Computed values

Formula	Symmetry	Method	Computed smallest direct gap [eV]
CdCN2	R-3m	DFT-HSE06	3.699
Pb3Sn2SeTe4	No. 139	HISS	0.418